Simulation summary

## Mg3Fe2O5 [P-1]
r2SCAN+U results
largest spin moment within a sphere: 3.43 μB

## GaFe6B2 [Immm]
r2SCAN results
plasma frequency: 3.05 eV
rms Fermi velocity: 2.83 ×10⁵ m/s
resistivity times mean free path: 18.2 ×10⁻¹⁶ Ω m²
lowest plasma frequency: 2.91 eV
highest plasma frequency: 3.22 eV
resistivity times mean free path along best axis: 16.5 ×10⁻¹⁶ Ω m²

## KPbSnBr5 [C2/c]
r2SCAN+rVV10 results
volume: 36.8 Å³/atom

## Zr2AcF11 [Ibam]
r2SCAN results
mean Bader basin volume (Ac): 21.1 Å³
mean Bader basin volume (Zr): 9.7 Å³
mean Bader basin volume (F): 15.5 Å³

## Rh6MgP4 [P-6m2]
r2SCAN results
field gradient Vzz (Mg): -0.01 ×10²¹ V/m²

## ScZr2Co2 [P4/mbm]
r2SCAN results
net moment: 0.00 μB/atom

## Ca2Pd7GaP3 [I-4m2]
r2SCAN results
states at the Fermi level per eV per atom of its element (Ca 3d): 0.19
states at the Fermi level per eV per atom of its element (Pd 4d): 0.35
states at the Fermi level per eV per atom of its element (Ga 4s): 0.039
states at the Fermi level per eV per atom of its element (Ga 4p): 0.40
states at the Fermi level per eV per atom of its element (P 3p): 0.49

## InAuSe2 [P-421m]
r2SCAN+rVV10 results
energy of formation: -0.42 eV/atom